DFT results

reaction MoO2(CH3)Cl* + H* → MoO2Cl* + CH4* on the Mo(321) surface by rev-vdW-DF2 (remark: this method missed its lab check; the saddle is only one stage's, and another may be higher; DFT didn't follow the whole path) -> activation barrier from the separately adsorbed reactants 1.26 eV
elementary step cyclo[C(C(C)(CH3))CCC(CH)CHCH]* + O* -> cyclo[C(C(C)(CH3))CCC(C)CHCH]* + OH* on the Ru(0001) surface by r2SCAN+rVV10//rev-vdW-DF2 (remark: the same calculation in rev-vdW-DF2 missed its lab check) -> activation barrier from the separately adsorbed reactants 1.84 eV